Computed values

| Compound | System | Method | Remark | Result |
|---|---|---|---|---|
| Ni in place of one Mo atom 4.0 Å below the stepped Mo(321) surface | - | rev-vdW-DF2 | - | height of Ni above the clean surface's top atoms -3.99 Å; displacement of Ni from the lattice site 0.05 Å; distance from Ni to the nearest Mo 2.67 Å; Bader charge of Ni -0.41 e; largest displacement of a host atom 0.08 Å |
| Ni in place of one Pd atom in the top plane of the Pd(111) surface | - | rev-vdW-DF2 | magnetic, but relaxed without spin | height of Ni above the clean surface's top atoms -0.20 Å; displacement of Ni from the lattice site 0.20 Å; distance from Ni to the nearest Pd 2.60 Å; Bader charge of Ni 0.23 e; largest displacement of a host atom 0.04 Å |
| single Ni-for-Rh substitution 2.3 Å under the mixed Al–Rh termination of RhAl(110) | - | rev-vdW-DF2 | - | height of Ni above the clean surface's top atoms -2.27 Å; displacement of Ni from the lattice site 0.01 Å; distance from Ni to the nearest Al 2.52 Å; distance from Ni to the nearest Rh 2.92 Å; Bader charge of Ni -0.92 e; largest displacement of a host atom 0.04 Å |
| substitutional Ni at the Ir site 0.8 Å below the Si-terminated IrSi(011) surface | axes b < a < c | rev-vdW-DF2 | - | height of Ni above the clean surface's top atoms -0.84 Å; displacement of Ni from the lattice site 0.02 Å; distance from Ni to the nearest Si 2.35 Å; distance from Ni to the nearest Ir 2.74 Å; Bader charge of Ni -0.16 e; largest displacement of a host atom 0.10 Å |